{"compound": "α-quartz SiO2(0001) surface at a geminal hydroxyl coverage of 9.7 nm⁻²", "system": "surface Si atom (bonded to 3 O, and to C of the adsorbate; 1.0 Å below the adsorbate-free surface's top heavy atom) beside reacted CF2 (turned into CHF2O (with OH from the slab, on Si)), adsorbate coverage of 0.70 per nm²", "method": "PBEsol ΔSCF on r2SCAN+rVV10 geometries", "remark": "its lab check passed, but had no case like this; other products may be lower", "Si 2p3/2 XPS binding energy referred to the vacuum level of the surface before adsorption and calibrated to a single measured peak [eV]": 108.06, "Si 2p3/2 relative binding energy (substrate line set to zero) [eV]": -0.37}
{"compound": "Si(100)-(2×1) with two H atoms per dimer, one at each end", "system": "surface Si atom (bonded to H and 2 Si, and to C of the adsorbate; 0.1 Å above the adsorbate-free surface's top heavy atom; one of 2 alike) beside reacted NiCp2 (inserted into a surface Si-Si bond), adsorbate coverage of 0.85 per nm²", "method": "PBEsol ΔSCF on r2SCAN+rVV10 geometries", "remark": "its lab check passed, but had no case like this; other products may be lower", "Si 2p3/2 XPS binding energy referred to the vacuum level of the surface before adsorption and calibrated to a single measured peak [eV]": 104.25, "Si 2p3/2 relative binding energy (substrate line set to zero) [eV]": 0.26}